LiMnAs (P4/nmm) / PBE / calculated band gap: 0.00 eV
SnGePb6 (P-42m) / PBEsol / electronic DOS in a window of about ±0.2 eV centered on the Fermi energy: 0.256 states/eV per atom
Co3Fe2Ni3 (P-4m2, no. 115) / LDA / calculated band gap: 0.00 eV
FeBC (P-6m2) / PBEsol / electronic DOS in a window of about ±0.2 eV centered on the Fermi energy: 0.336 states/eV per atom / average band velocity magnitude at E_F: 3.870 10⁵ m/s / near-E_F spin polarization: -65.90 % / maximum local spin moment: 2.630 Bohr magnetons
AuInSn (Cm, no. 8), under biaxial strain of +2% in the (001) plane / PBEsol / volume: 25.0 Å³/atom
KBiTe2 (R-3m) / PW91 / formation energy from the elements: -0.68 eV per atom
Ru3Co2Ni3 (P-4m2) / PBE / net magnetization: 0.45 μB/atom
CaFe2O6Zr (R3, no. 146) / CHGNet 0.3.0 (machine-learned potential) (remark: doubtful: it relaxed to a cell whose proportions differ from the given one's by over 8%) / wavenumber of the lowest-lying optical phonon at the Brillouin zone centre (negative if imaginary): 126.9 1/cm
Al2LaO6Y (I-42m, no. 121) / revTPSS / CBM effective mass: 0.61 mₑ
Al3Ga3N4P2 (Cm, no. 8), at the lattice parameters of Ga3Al3As2N4 / PBEsol / ⟨d_NN⟩: 2.020 Å / average distance from the P site to its 4 nearest neighbors: 2.360 Å
Si5Sn (I-4m2, no. 119) / PBE / bulk modulus B_0: 76 GPa
HfO8Sn3 (Pmmm, no. 47) / GLLB-SC / directionally averaged hole effective mass (harmonic mean): 1.721 mₑ